Computed values

With N12, we obtain for La4Ni5PtMn2Si8 (I-42m) (remark: doubtful: it includes the strain energy of another functional's geometry) an excess enthalpy over a mechanical mixture of P-4m2 La2Ni3MnSi4 and P-4m2 La2Pt3MnSi4 of -13.98 meV atom⁻¹.